Computed values

We ran PBEsol on the (110) face of Fe<sub>5</sub>GaAl<sub>4</sub> (space group P4/mmm) (d<sub>slab</sub> = 8.1 Å) and found that its magnetic moment is 0.68 μB per atom.
When V<sub>Sb</sub><sup>0</sup> in Ba<sub>4</sub>SbTe<sub>2</sub>Br (space group I4/mmm) (40-atom supercell, referenced to the pure elements) is calculated with r2SCAN+SOC (remark: doubtful), the formation energy is 3.65 eV.
We ran PBEsol on the (101) surface of La2YSb2 (space group P4/mbm) (7.7 Å film) and found that its density of states within about 0.2 eV of the Fermi level is 0.965 states/eV per atom.
When the (101) face of Mg<sub>2</sub>Pt (space group I4/mcm) (d<sub>slab</sub> = 6.3 Å) is calculated with PBEsol (remark: doubtful), the density of states within about 0.2 eV of the Fermi level is 0.416 states/eV per atom.
When Ru<sub>Fe</sub> in Sr<sub>3</sub>HfFe<sub>2</sub>O<sub>9</sub> (space group P-3m1) (1-in-6 replacement) is calculated with r2SCAN (remark: doubtful: the cells may differ in a second way, such as a distortion that only some of them made, so their differences needn't come from the stated change), the largest spin moment on one atom is 3.748 μB.
When Ca<sub>i</sub><sup>0</sup> in Ca<sub>2</sub>MgPd<sub>3</sub>Sb<sub>4</sub> (space group P-4m2) (calculated in a cell of 30 atoms) is calculated with HSE06, the density of states within about 0.4 eV of the Fermi level is 0.257 states/eV per atom.
When Ag<sub>6</sub>Au<sub>2</sub>Al (space group Immm) is calculated with r2SCAN, the volume is 17.0 Å³ per atom.
When NaRhS<sub>2</sub> (space group P-3m1) is calculated with r2SCAN+rVV10 (remark: doubtful: it includes the strain energy of another functional's geometry), the formation energy is -0.99 eV per atom.
We ran PBEsol on the (10-10) face of YAu<sub>4</sub>Zn<sub>3</sub> (space group R-3m) (d<sub>slab</sub> = 6.4 Å) and found that its surface energy is 1.15 J/m².
We ran r2SCAN on V<sub>Pt</sub><sup>0</sup> (site 2 of 4) in Nb<sub>2</sub>CrPt<sub>9</sub> (space group P4/mmm) (24-atom supercell, referenced to the pure elements) and found that its formation energy is 1.87 eV.
We ran r2SCAN on Cr substituting for W in W2C (space group P-31m) (1 in 18) and found that its lattice constant a is 5.205 Å, its lattice constant c is 4.730 Å, its mean distance from the doped site to its 3 nearest neighbours is 2.014 Å and its change in volume per atom is -1.052 %.
When AgHg<sub>2</sub>TlS<sub>4</sub> (space group I-42m) is calculated with HSE06, the calculated widest gap near the Fermi level is 0.362 eV and the calculated gap between filled and empty levels is 0.362 eV.
We ran r2SCAN on the (001) face of TiRh<sub>2</sub> (space group Pnma) (d<sub>slab</sub> = 15.6 Å) and found that its mean distance to the nearest neighbour is 2.509 Å, its distance between the film's outermost nuclei is 14.18 Å and its shortest distance between two atoms is 2.356 Å.
When the (100) face of Al<sub>3</sub>AsSb<sub>2</sub> (space group I-4m2) (d<sub>slab</sub> = 6.4 Å) is calculated with HSE06, the surface energy is 0.70 J/m².
When a neutral Hf vacancy (site 3 of 3) in Hf3VS8 (space group P2/m) (24-atom cell, from the pure elements) is calculated with r2SCAN+D3(BJ), the formation energy is 8.47 eV.
When the (100) face of La<sub>5</sub>Se<sub>4</sub>S (space group I4/mmm) (d<sub>slab</sub> = 8.5 Å) is calculated with r2SCAN+SOC, the calculated band gap is 0.00 eV.
We ran r2SCAN+D4 on the (11-20) face of HgZnO<sub>2</sub> (space group R-3m) (d<sub>slab</sub> = 4.8 Å) and found that its electron affinity is 4.02 eV.
When Hf<sub>4</sub>NiGe<sub>4</sub> (space group C2/m) is calculated with BEEF-vdW (remark: doubtful: it includes the strain energy of another functional's geometry), the formation energy is -0.59 eV per atom.
When La10Sn4O3 (space group I4/mmm) is calculated with PBEsol, the density of states within about 0.4 eV of the Fermi level is 0.867 states/eV per atom.
We ran MS-B86bl on a neutral Ti vacancy (next to 1 Al, 12 Mn and 3 Ti) in Ti3Mn8Al (space group P3m1) (36-atom cell, from the pure elements) (remark: doubtful: it includes the strain energy of another functional's geometry) and found that its formation energy is 4.24 eV.
We ran LDA on hcp palladium (space group P6<sub>3</sub>/mmc) and found that its density of states within about 0.4 eV of the Fermi level is 1.923 states/eV per atom.
When Pb substituting for Mo in wolframite-type MgMoO4 (space group P2/c) (1 in 4) is calculated with r2SCAN, the net spin moment of the cell is 2 μB and the largest spin moment on one atom is 0.766 μB.
When the (010) face of Y<sub>2</sub>Cu<sub>2</sub>O<sub>5</sub> (space group C2/m) (d<sub>slab</sub> = 7.8 Å) is calculated with HSE06, the calculated band gap is 0.48 eV.
When Nb<sub>3</sub>Co (space group Pm-3n) is calculated with r2SCAN, the density is 8.687 g/cm³, the mean distance to the nearest neighbour is 2.601 Å, the lattice constant a is 5.054 Å and the mean distance from Co to its 12 nearest neighbours is 2.825 Å.